First-principles data

* B11 ZrAg (space group P4/nmm, #129): DFT (r2SCAN) density of electronic states g(E) within roughly 0.2 eV on either side of the Fermi level 0.540 states/eV per atom, average v_F 5.066 10⁵ m/s